Simulation summary

crystal & functional & remark & ΔE$_{sub}$ of B relative to the most stable B state there [eV] & energy of the B interstitial relative to the lowest-energy B configuration there [eV] \\
\hline
B diffusion along the Σ7 (321)[-111] symmetric tilt grain boundary in bcc Mo & PBEsol & the same calculation in r2SCAN missed its lab check & 1.04 & 0.00 \\